Calculated properties

- BaPd2Si (space group R-3m, #166): optB88-vdW volume 23.2 Å³ per atom
- Ag2HgGeTe4 (space group I-42m, #121): r2SCAN volume 32.3 Å³ per atom
- Y2ZrIn2 (space group Immm, #71): SevenNet-l3i5 (machine-learned potential) (remark: doubtful: it relaxed to a cell whose proportions differ from the given one's by over 8%) volume 27.3 Å³ per atom
- CaC4Se4 (space group I41/amd, #141): PBEsol volume 26.7 Å³ per atom